tetragonal GaAl4As2Bi3 [I-4m2], on the lattice of GaAl4As2Sb3 | PBE0 | theoretical energy band gap: 1.56 eV
Hf5Ga2C3 [R-3m], at 12 GPa | r2SCAN+SOC | theoretical energy band gap: 0.00 eV
B1 aluminium nitride, at 15 GPa | DFT-PBEsol | theoretical energy band gap: 4.94 eV [lab value: AlN (P63mc) at ambient pressure: band gap 6.0 eV (direct)]
tetragonal Y2Al [I4/mcm] | optB86b-vdW | theoretical energy band gap: 0.00 eV
monoclinic HfVSi2O7 [C2], at 3 GPa | WC | theoretical energy band gap: 1.11 eV
orthorhombic TiSn3O8 [Immm] | DFT-HSE06 | theoretical energy band gap: 3.82 eV
tetragonal HfZrSn2S8 [I-4m2] | DFT-HSE06 | theoretical energy band gap: 1.89 eV
orthorhombic Sc4As3S [Cmmm], -2% biaxial strain in the (001) plane | MS-PBEl | theoretical energy band gap: 0.00 eV